HSE06 hybrid DFT predicts that SrPd4Ag (F-43m) has a heat of formation of -0.42 eV atom⁻¹.

r2SCAN+rVV10 gives Pb substituting for Al (site 9 of 9) in PtAgCuAl9 (P4mm) (1 in 36) a ΔE_sub of 1.50 eV.

DFT-LDA gives AgYS2 (P3m1, No. 156) a direction-averaged hole mass mh (harmonic mean) of 0.530 mₑ.

r2SCAN+rVV10 predicts that a Mn atom occupying a Si lattice site (Mn_Si) in CrB-type ZrSi (1/12 substitution) has a ΔE_sub of 1.87 eV.

DFT-LDA gives the (100) surface of Sc2Ni2In (P4/mbm) (3.5 Å film) a work function φ of 3.32 eV.

r2SCAN meta-GGA predicts that MnOF2 (P21/c) has an average volume per atom of 12.8 A^3/atom.

HSE03 gives Al3IrFe2 (P4/mmm, No. 123) a theoretical Eg of 0.00 eV.

r2SCAN meta-GGA predicts that a neutral Mo-site vacancy (V_Mo) (3-fold site) in Mo2Zr2C3 (R3m, No. 160) (supercell of 28 atoms) has a mean outward NN displacement Δr around the defect of 0.021 Å and a displacement d_max of the most displaced host atom of 0.145 Å.

SevenNet-0 (machine-learned potential) gives Al6NiCuTi4 (P-3m1, No. 164) an average volume per atom of 15.1 A^3/atom.

DFT (PBEsol) predicts that AuCuCs2Br6 (I4/mmm, No. 139) has an effective mass of electrons of 0.28 mₑ.

HSE06 hybrid DFT gives Ni2Zr5 (C2/c, No. 15) (remark: doubtful: it includes the strain energy of another functional's geometry) a heat of formation of -0.20 eV atom⁻¹.

TPSS predicts that low-cristobalite BeF2 (001) (film thickness 8.3 Å) has an EA of 2.10 eV.